[DFT (r2SCAN)] a-InGaZnO4 (low density, 4.75 g/cc), O atom (bonded to 2 In and 1 Ga; to 2 In, 1 Ga and 1 Zn without the defect; 3.52 Å from the defect) at an O vacancy (charge +2; the missing O was bonded to 1 In and 3 Zn; nearest metals In at 2.0 Å, Zn at 2.0 Å, Zn at 2.3 Å, Zn at 3.1 Å and Zn at 3.2 Å) (remark: not checked against measurements; a learned potential made the glass; without the cell's charged background, about 0.2 eV higher per unit of positive charge; with the core hole its sign may differ): initial-state O 1s core-level shift (CLS) from the mean O binding energy in the defect-free film = -0.43 eV, O 1s binding energy shift in the initial-state approximation, relative to the same atom without the defect = -0.56 eV